First-principles data

Crystal & Symmetry & Method & Result \\
\hline
cubic K$_{2}$ThNpO$_{6}$ & Fm-3m & DFT-r2SCAN & Np-site μ$_{spin}$ magnitude (incl. SOC) 0.96 Bohr magnetons \\
BaIr2Sn2 & I4/mmm & DFT-r2SCAN & mean Bader atomic volume of barium 24.2 Å³; mean Bader atomic volume of iridium 25.8 Å³; mean Bader atomic volume of tin 20.4 Å³ \\